First-principles data

Compound, Functional, Remark, Log10 of the desorption rate constant in s⁻¹ (200 °C), Log10 of the desorption rate constant in s⁻¹ (300 °C), Log10 of the desorption rate constant in s⁻¹ (400 °C)
CH₃CH(CH₃)NCHCH₃ on the Al/Cu-terminated (101) facet of the θ phase of CuAl₂, detailed balance with unit sticking on optB88-vdW//rev-vdW-DF2, the same calculation in rev-vdW-DF2 missed its lab check on binding energies, 4.3, 6.8, 8.5
CH₃CCH on Al/Cu-terminated η2-CuAl(001) (axis setting b < c < a), detailed balance with unit sticking on rev-vdW-DF2, this method missed its lab check on binding energies, -3.0, 0.5, 2.9
CH₂NH on the Al/Ru-terminated (110) surface of RuAl, detailed balance with unit sticking on r2SCAN+rVV10//rev-vdW-DF2, the same calculation in rev-vdW-DF2 missed its lab check on binding energies; the slab's lower magnetic state isn't used, -5.2, -1.2, 1.5
CH₃I on Al-terminated Ni₂Al₃(101̄1), detailed balance with unit sticking on optB88-vdW//rev-vdW-DF2, the same calculation in rev-vdW-DF2 missed its lab check on binding energies, 7.6, 8.7, 9.5
SiHCl3 adsorbed on Ni/Si-terminated NiSi(010) (axes b < a < c), detailed balance with unit sticking on r2SCAN+rVV10//rev-vdW-DF2, "the same calculation in rev-vdW-DF2 missed its lab check on binding energies; some starts fell apart, so it may be short-lived", 4.2, 6.4, 7.9
SiH3N(C(CH3)(NCH(CH3)2))(CH(CH3)2) adsorbed on Cu(111), detailed balance with unit sticking on r2SCAN+rVV10//rev-vdW-DF2, "the same calculation in rev-vdW-DF2 missed its lab check on binding energies; a lower, chelated state may have been missed", 3.1, 6.0, 7.9
Al(CH₃CH(CH₂)CH₃)2Cl adsorbed on the aluminum-terminated (110) face of D0₂₃-type ZrAl₃, detailed balance with unit sticking on optB88-vdW//rev-vdW-DF2, "the same calculation in rev-vdW-DF2 missed its lab check on binding energies; some starts fell apart, so it may be short-lived", 1.7, 4.7, 6.7
Al(CH3)3 adsorbed on Al-terminated NiAl(100), detailed balance with unit sticking on rev-vdW-DF2, "this method missed its lab check on binding energies; some starts fell apart, so it may be short-lived", 3.5, 6.1, 7.9
CH₃CH(CH₃)OH/Pt(111), detailed balance with unit sticking on rev-vdW-DF2, this method missed its lab check on binding energies, 9.1, 10.3, 11.1
SiCl₂F₂ on the Co/Si-terminated (110) surface of CoSi₂, detailed balance with unit sticking on rev-vdW-DF2, this method missed its lab check on binding energies, 13.0, 13.4, 13.7
SiBr₃CH₃ on the Si-terminated ZrSi₂(021) surface (axes c < a < b), detailed balance with unit sticking on rev-vdW-DF2, this method missed its lab check on binding energies, 12.0, 12.7, 13.2
SiBrI₃ on Si-terminated Mo₅Si₃(110), detailed balance with unit sticking on optB88-vdW//rev-vdW-DF2, the same calculation in rev-vdW-DF2 missed its lab check on binding energies, -8.7, -4.2, -1.0